Compound & Symmetry & Theory & Remark & Formation energy [eV atom⁻¹] & experimental value \\
\hline
TaWRu & Amm2 & LDA & doubtful: it includes the strain energy of another functional's geometry & 0.0 & - \\
Pd$_2$Pt$_2$GeSi$_3$ & Pm, no. 6 & PBEsol & - & -0.6 & - \\
CsCl-type CsBr & Pm-3m & PBEsol & - & -2.1 & formation enthalpy = -395 kJ/mol (298 K) \\
PtNiCo$_2$Ge$_2$Si$_2$ & I4mm, no. 107 & PBEsol & - & -0.4 & - \\
Al$_3$CuPt & P3m1, no. 156 & PBE & - & -0.6 & - \\
KAgMnS2 & I-4m2 & PET-OMat-S (machine-learned potential) & not the ground state & -0.7 & - \\
TiTa & Cmmm & PET-MAD-S 1.6 (machine-learned potential) & doubtful: it relaxed to a cell whose proportions differ from the given one's by over 8% & 0.1 & - \\
NbTiO$_4$ & Pca2$_1$, no. 29 & MACE-MPA-0 (machine-learned potential) & - & -2.9 & - \\
AlCl3 & R-3c & PBE+D3(BJ) & doubtful: it includes the strain energy of another functional's geometry & -1.5 & AlCl3 (C2/m): formation enthalpy = -704.2 kJ/mol (298.15 K) \\
ZrHf$_2$O$_6$ & Immm, no. 71 & LDA & doubtful: it includes the strain energy of another functional's geometry & -3.9 & - \\
NaK3S2 & Fd-3m & PW91 & doubtful: it includes the strain energy of another functional's geometry & -0.9 & - \\
SnCdPbTe$_4$ & R3m, no. 160 & PBEsol & - & -0.2 & - \\